At the optB88-vdW//r²SCAN+rVV10 level, the reaction MoO2Cl2 → MoO2Cl* + Cl* at a full inhibitor layer of (dimethylamino)trimethylsilane (bound by SiMe3(NMe2) → SiC5H14N* + ½ H2; 1.9 per nm²) on bare cubic TaN(100), distorted (1.54 nm² supercell) (remark: not checked against measurements; an unconfirmed saddle; its electronic state is in doubt; the ideal slab's distortion is peculiar to this cell) shows a transition-state level, with the zero of energy at the separated reactants of -5.28 eV and a change in transition-state energy due to the inhibitor (inhibited − uninhibited, most favorable site on each) of -0.21 eV.

According to r²SCAN+rVV10, the reaction O-H* + MoCl5 → O-MoCl4* + HCl at a full inhibitor layer of (dimethylamino)dimethyl(3,3,3-trifluoropropyl)silane (bound by SiMe2(C2H4CF3)(NMe2) + H* → SiC5H10F3* + C2H7N; 1.8 per nm²) on amorphous Al<sub>2</sub>O<sub>3</sub> film surface with an areal OH density of 7.2/nm² (1.11 nm² supercell) (remark: not checked against measurements; one patch of a glass that a learned potential made; the slab has a lower form) has an energy change of reaction from isolated reactants to adsorbed products of -0.74 eV and an overall energy change of reaction from isolated reactants to isolated products of -0.33 eV.

At the optB88-vdW//r²SCAN+rVV10 level, the reaction Ru(C6H6)(chd) → Ru(C6H6)* + chd* (Ru(C6H6)(chd) = (benzene)(1,3-cyclohexadiene)ruthenium) on bare C54-TiSi2(001) (1.57 nm² cell) (remark: r2SCAN+rVV10 missed its lab check on barriers; from a constrained structure, not a true saddle; the adsorbed molecule has a nearly broken bond; the slab has a lower form) shows an E<sub>TS</sub> − E<sub>IS</sub>, with the adsorbed state as initial state (IS) of 0.72 eV.

At the rev-vdW-DF2//r²SCAN+rVV10 level, the reaction PCl3 → PCl2* + Cl* on Ge(100) (2×1) reconstructed surface with every dimer atom capped by one H (1.28 nm² supercell) (remark: not checked against measurements; other bonds change too) shows an energy change of reaction from isolated reactants to adsorbed products of -0.37 eV.

At the RPBE//r²SCAN+rVV10 level, H2O adsorbed on a full inhibitor layer of isopropanol (bound by iPrOH → C3H7O* + ½ H2; 4.0 per nm²) on bare W(110) (1.48 nm² cell) (remark: r2SCAN+rVV10 missed its lab check on layers' densities and losses; includes a rearrangement of the surface) shows a ΔE<sub>ads</sub> for the molecularly adsorbed state (negative = stable) of 0.13 eV.

According to ωB97M-V//r²SCAN+rVV10, the reaction O-H* + acetone → O-(acetone·H)* on amorphous HfO<sub>2</sub> film surface with an areal OH density of 6.7/nm² (1.19 nm² supercell) (remark: r2SCAN+rVV10 missed its lab check on barriers; a lower path may exist; one patch of a glass that a learned potential made) has an E<sub>TS</sub> − E<sub>IS</sub>, with the adsorbed state as initial state (IS) of 1.23 eV and a transition-state level, with the zero of energy at the separated reactants of 0.12 eV.

At the transition-state theory on r²SCAN+rVV10 level, the reaction Ru(C6H6)(chd) → Ru(chd)* + C6H6* (Ru(C6H6)(chd) = (benzene)(1,3-cyclohexadiene)ruthenium) on clean Cu(111) surface (0.88 nm² periodic slab, gas held at 10 Pa) (remark: this method missed its lab check on sticking probabilities; a by-product's leaving isn't counted; a structure isn't fully relaxed; crowded by its periodic images; from a constrained structure, not a true saddle; with estimated vibrations) shows a log10 of the site-normalised net rate (s⁻¹) at 150 °C, parallel reactions not considered of -10.0, a log10 of the site-normalised net rate (s⁻¹) at 250 °C, parallel reactions not considered of -8.2, a log10 of the site-normalised net rate (s⁻¹) at 350 °C, parallel reactions not considered of -6.9 and a log10 of the site-normalised net rate (s⁻¹) at 450 °C, parallel reactions not considered of -6.1.

At the transition-state theory on optB88-vdW//r²SCAN+rVV10 level, the reaction [C4H9S]* + AlCl3 → Cl* + [C4H9S]AlCl2 at a full inhibitor layer of butanethiol (bound by BuSH → C4H9S* + ½ H2; 5.9 per nm²) on clean Mo(110) surface (1.54 nm² periodic slab, gas held at 10 Pa) (remark: not checked against measurements; from a constrained structure, not a true saddle; the products lie above the transition state; the top may be a constrained point on the way into the layer; with estimated vibrations) shows a k<sub>B</sub> T² d ln k/dT for the reaction from the adsorbed state at 250 °C of 2.31 eV, a log k (base 10, k in s⁻¹) for the surface reaction from the adsorbed state at 250 °C of -9.6 and a log10 of the fraction of impinging molecules that react at 250 °C of -21.5.

According to transition-state theory on HSE06-D3(BJ)//r²SCAN+rVV10, the reaction [C10H22Si]H* + RuO4 → [C10H22Si]ORuO2(OH)* at a full inhibitor layer of (dimethylamino)dimethyl(octyl)silane (bound by SiMe2(nOct)(NMe2) + H* → SiC10H23* + C2H7N; 2.8 per nm²) on amorphous SiO<sub>2</sub> film surface with an areal OH density of 4.1/nm² (1.45 nm² periodic slab, gas held at 10 Pa) (remark: not checked against measurements; its electronic state is in doubt; one patch of a glass that a learned potential made; the reference layer relaxed to a lower form; the slab has a lower form; with estimated vibrations) has a k<sub>B</sub> T² d ln k/dT for the reaction from the adsorbed state at 250 °C of 0.95 eV, a log k (base 10, k in s⁻¹) for the surface reaction from the adsorbed state at 250 °C of 3.2, a log10 of the backward rate constant (s⁻¹) at 250 °C of -9.1 and a log10 of the fraction of impinging molecules that react at 250 °C of -7.2.

At the transition-state theory on rev-vdW-DF2//r²SCAN+rVV10 level, tetrakis(dimethylamido)hafnium adsorbed on a full inhibitor layer of 1-hexene (bound by BuCHCH2 → C6H11* + ½ H2; 4.4 per nm²) on clean Ru(0001) surface (1.57 nm² periodic slab, gas held at 10 Pa) (remark: not checked against measurements; with estimated vibrations) shows a log₁₀ of the equilibrium fractional surface coverage of the undissociated molecule at 250 °C, reactions excluded of -10.5.

At the transition-state theory on optB88-vdW//r²SCAN+rVV10 level, the reaction Ru(acac)2* + H2 → RuH(acac)* + Hacac on amorphous Si3N4 with 4.3 NH2 and 4.3 NH per nm², carrying the product of N-H* + Ru(acac)3 → N-Ru(acac)2* + Hacac (2.33 nm² periodic slab, gas held at 10 Pa) (remark: not checked against measurements; a higher saddle may lie on the way; an approximate top, which may be no true saddle; its edge-sharing tetrahedra may be unusually reactive; one patch of a glass that a learned potential made; the slab has a lower form) shows a k<sub>B</sub> T² d ln k/dT for the reaction from the adsorbed state at 250 °C of 1.23 eV, a log k (base 10, k in s⁻¹) for the surface reaction from the adsorbed state at 250 °C of -1.7, a log10 of the backward rate constant (s⁻¹) at 250 °C of 9.3 and a log10 of the fraction of impinging molecules that react at 250 °C of -17.0.

At the transition-state theory on optB88-vdW//r²SCAN+rVV10 level, the reaction O-[C5H13O2Si]* + MoCl5 → O-MoCl4* + [C5H13O2Si]Cl at a full inhibitor layer of trimethoxy(propyl)silane (bound by Si(nPr)(OMe)3 + H* → SiC5H13O2* + CH4O; 2.0 per nm²), less one molecule per cell, on amorphous WO<sub>3</sub>, OH coverage 4.1 nm⁻² (native WOx model) (1.46 nm² periodic slab, gas held at 10 Pa) (remark: not checked against measurements; an unconfirmed saddle; one patch of a glass that a learned potential made; with estimated vibrations) shows a log k (base 10, k in s⁻¹) for the surface reaction from the adsorbed state at 400 °C of 1.8.